First-principles data

When Li3Co4S8 [P-3m1] is calculated with r2SCAN, the volume is 14.8 Å³/atom. We ran r2SCAN on LuPt₂BeSi [P4/nmm] and found that its volume is 15.6 Å³/atom. When TlMn₂Cr₂O₈ [Cmcm] is calculated with r²SCAN+rVV10, the density is 4.84 g/cm³, the cohesive energy is 5.04 eV/atom and the states at Fermi level is 0.125 per eV per atom. When allabogdanite (Fe2P) [Pnma] (double counting: fixed, kelvin: 600) is calculated with PBEsol+DMFT at 600 K with a fixed double counting, the magnetic ions' share of the states at the poorer edge of the gap by DMFT, taken as 0 if there is no gap or a wide band sets it is 0.0 %. When MgGeO₂(OH)₂ [Pm] is calculated with r2SCAN, the shear modulus is 103 GPa and the Young's modulus is 248 GPa. When Y2PtAs [Cmcm] is calculated with r²SCAN+rVV10, the volume is 23.3 Å³/atom. We ran r2SCAN on Gd₂PdP₂ [P6₃/mmc] (remark: the magnetic order is undecided) and found that its magnetic moment is 2.84 μB/atom. We ran HSE06 on LuAl(HF2)3F3 [R3] and found that its calculated least direct gap is 9.96 eV.